Simulation summary

GaAl7N8 (space group Cm), interstitial Mn, an ordered alloy by r2SCAN (remark: this charge state isn't settled) -> Bader charge of the Mn atom (defect charge +2) 0.81 e, Bader charge of the Mn atom (defect charge -1) 0.32 e